DFT results

Ni-Al compound Ni2Al3 (P-3m1), Cu replacing Al, most stable of the symmetry-inequivalent sites, chemical-potential limits from the pure elements or the onset of spontaneous vacancies, other compounds neglected | r2SCAN meta-GGA (remark: not checked against measurements) | Cu impurity formation energy in the Ni-rich limit, referenced to bulk Cu 0.36 eV | Cu impurity formation energy in the Al-rich limit, referenced to bulk Cu 1.43 eV
ZrSi2 (Cmcm), Cu on Zr's site | RPBE on r2SCAN geometries (remark: not checked against measurements) | solution energy of Cu relative to bulk Cu and bulk Zr 3.43 eV
W2C (P-31m), Be on C's site, the lowest of the inequivalent sites | r2SCAN meta-GGA (remark: not checked against measurements) | dissolution energy of Be with bulk Be and diamond as reference states 1.61 eV
NiSi2 (Fm-3m), Be on Ni's site | RPBE on r2SCAN geometries (remark: not checked against measurements) | solution energy of Be relative to bulk Be and bulk Ni 1.94 eV
rhodium aluminide (Pm-3m), Zr replacing Rh, chemical-potential range limited by precipitation of the pure elements or by vacancies forming spontaneously, without other compounds as competing phases | PBEsol on r2SCAN geometries (remark: not checked against measurements; may not be converged with the cell's size) | Zr impurity formation energy in the Rh-rich limit, referenced to bulk Zr 3.19 eV | Zr impurity formation energy in the Al-rich limit, referenced to bulk Zr 1.26 eV
P atom dissolved interstitially in amorphous Ru37Ta37N26, geometry-optimized from the largest cavities, site average | PBEsol on r2SCAN geometries (remark: not checked against measurements; a learned potential made the glass) | E_sol (ref. bulk P) -0.52 eV
vanadium nitride (P-6m2), Ge replacing N, chemical-potential range limited by precipitation of the pure elements or by vacancies forming spontaneously, without other compounds as competing phases | RPBE on r2SCAN geometries (remark: not checked against measurements) | Ge impurity formation energy in the V-rich limit, referenced to bulk Ge 4.93 eV | Ge impurity formation energy in the N-rich limit, referenced to bulk Ge 6.88 eV
molybdenum monocarbide (P-6m2), Ta in an interstitial position | PBEsol on r2SCAN geometries (remark: not checked against measurements; it pushes an atom of Mo off its site) | dissolution energy of Ta, referenced to bulk Ta 8.29 eV
titanium disilicide (Cmcm), B in an interstitial position, B at the most stable site, with 3 Si and 2 Ti neighbors, relative to α-rhombohedral boron | RPBE on rescaled r2SCAN geometries (remark: not checked against measurements) | dissolution energy neglecting zero-point vibrations 2.17 eV
Ti5Si3 (P63/mcm), K on Ti's site, the lowest of the inequivalent sites, rich limits set by the pure elements or spontaneous vacancies, ignoring other compounds | RPBE on r2SCAN geometries (remark: not checked against measurements) | K impurity formation energy in the Ti-rich limit, referenced to bulk K 5.25 eV | K impurity formation energy in the Si-rich limit, referenced to bulk K 4.05 eV
vanadium disilicide (P6222), N in an interstitial position, N incorporated from NH3 with loss of H2, at its preferred site coordinated to 2 Si and 3 V | r2SCAN meta-GGA (remark: not checked against measurements) | dissolution energy neglecting zero-point vibrations 2.74 eV | dissolution energy including zero-point vibrational energy 2.34 eV
W atom dissolved interstitially in amorphous LaAlO3, +5 charge state, Fermi level at the middle of the gap, averaged over supercells using the most stable site in each | HSE06 on r2SCAN geometries (remark: not checked against measurements; a learned potential made the glass) | insertion energy relative to an isolated W atom -6.58 eV
Ir atom dissolved interstitially in amorphous Sc2O3, for q = 0, averaged over cells with only the lowest-energy site of each counted | HSE06 on r2SCAN geometries (remark: not checked against measurements; a learned potential made the glass) | insertion energy relative to an isolated Ir atom -2.90 eV
titanium aluminum nitride (TiAlN2) (I41/amd), I bound to the N vacancy, I adjacent to 3 Al, 3 Ti, 10 N (vacancy creation included, I2(g) reservoir, removed N to the pure element) | r2SCAN+rVV10 on rescaled r2SCAN geometries (remark: not checked against measurements; the small cell strains the trapped impurity, raising its energy) | dissolution energy neglecting zero-point vibrations 12.80 eV | ΔE_sol (with r2SCAN ZPE correction) 12.84 eV
Ru-Ti compound RuTi (Pm-3m), In replacing Ru | optB86b-vdW on r2SCAN geometries (remark: not checked against measurements) | solution energy of In relative to bulk In and bulk Ru 2.22 eV
gold (Fm-3m), Al substitutional | PBEsol on r2SCAN geometries (remark: not checked against measurements) | dissolution energy of Al, referenced to bulk Al -1.14 eV
tungsten mononitride (Pm-3m), Bi in an interstitial position | r2SCAN meta-GGA (remark: not checked against measurements; it pushes an atom of W off its site) | dissolution energy of Bi, referenced to bulk Bi 7.33 eV
Ni2Si (Pnma), Ag on Ni's site, the lowest of the inequivalent sites, rich limits set by the pure elements or spontaneous vacancies, ignoring other compounds | optB86b-vdW on r2SCAN geometries (remark: not checked against measurements) | Ag impurity formation energy in the Ni-rich limit, referenced to bulk Ag 1.89 eV | Ag impurity formation energy in the Si-rich limit, referenced to bulk Ag 1.09 eV
tantalum nitride (P-6m2), Cd replacing Ta, chemical-potential range limited by precipitation of the pure elements or by vacancies forming spontaneously, without other compounds as competing phases | PBEsol on r2SCAN geometries (remark: not checked against measurements; a structure wasn't relaxed in its final electronic state) | Cd impurity formation energy in the Ta-rich limit, referenced to bulk Cd 5.37 eV | Cd impurity formation energy in the N-rich limit, referenced to bulk Cd 2.70 eV
CoSi2 (Fm-3m), He trapped at a vacancy of Si, He next to 7 Si and 6 Co, including the vacancy's formation, He taken from He gas, removed Si referred to the pure element | r2SCAN meta-GGA (remark: not checked against measurements; a site further from the vacancy may bind it more) | dissolution energy neglecting zero-point vibrations 4.38 eV | dissolution energy including zero-point vibrational energy 4.50 eV
glassy LaAlO3, one N2 molecule, lowest-energy solute site in one amorphous cell, centred 2.17 Å from the nearest atom of the solute-free host, minimum solute–host separation r(N–O) = 2.69 Å | PBE0-D3(BJ) on r2SCAN+rVV10 geometries (remark: not checked against measurements; a learned potential made the glass; bonds of the glass change; counted from a lower form of the glass) | E_sol (vs. free gas, < 0 if bound) 0.51 eV
Ti atom dissolved interstitially in amorphous AlN, +2 charge state, Fermi level at the middle of the gap, averaged over supercells using the most stable site in each | HSE06 on r2SCAN geometries (remark: not checked against measurements; a learned potential made the glass) | insertion energy relative to an isolated Ti atom -4.34 eV
Nb4N3 (I4/mmm), interstitial Zn | PBEsol on r2SCAN geometries (remark: not checked against measurements) | dissolution energy of Zn, referenced to bulk Zn 3.45 eV
an extra Ta atom in fluorosilicate glass (SiOF) with 7% F, charge +2, Fermi level at mid-gap, mean over cells' lowest sites | DD-PBE0 on r2SCAN geometries (remark: not checked against measurements; the glass is a bond-switching model) | insertion energy relative to an isolated Ta atom -3.03 eV